First-principles data

formula & system & method & remark & number of contacts per unit area between film O and electrode Al atoms [per nm²] & min. contact length (film O to electrode Al) [angstrom] & average length of interfacial contacts between O atoms of the film and Al atoms of the electrode [angstrom] & number of contacts per unit area between film O and electrode Ru atoms [per nm²] & min. contact length (film O to electrode Ru) [angstrom] & average length of interfacial contacts between O atoms of the film and Ru atoms of the electrode [angstrom] \\
\hline
shorted Hf$_{0.5}$Zr$_{0.5}$O$_2$ FeCAP (Pca21 phase, (001) orientation) with RuAl(110) on both sides & 8 cation planes thick, ordered alloy, CsCl-type RuAl strained to fit the film, abrupt single-domain model, polarization counted from cubic fluorite, with 1/2 H added for each outermost cation at its top interface, polarized toward the top interface, at the interface that the polarization points away from & r2SCAN+rVV10 & not checked against measurements & 7.6 & 1.82 & 1.86 & 11.4 & 2.14 & 2.22 \\